Simulation summary

Within PBEsol, B at the Σ13 (431)[-111] symmetric tilt grain boundary in bcc Mo (one solute atom per 1.01 nm²) (remark: the same calculation in r2SCAN missed its lab check) is found to have a segregation energy from an interstitial site in bulk Mo (negative if bound) (most stable site) of -2.59 eV.